Computed values

With r²SCAN+rVV10, we obtain for the magnesium–hafnium pair on the aluminum sublattice at the 180-degree (10-10) domain wall in wurtzite-type AlN (IDB*, zigzag orientation, q = 0, defect components at r1 = (0.333, 0.667, 0) and r2 = (-0.667, -0.333, 0) (non-polar parent cell), wall cross-section 93 Å² per defect) a shortest bond of Mg (at its best place at the wall) of 1.97 Å, a Bader charge of Mg (at its best place at the wall) of 1.69 e, a shortest bond of Hf (at its best place at the wall) of 1.96 Å, a Bader charge of Hf (at its best place at the wall) of 2.32 e, a shortest bond of Mg (in its preferred domain) of 1.99 Å and a Bader charge of Mg (in its preferred domain) of 1.69 e.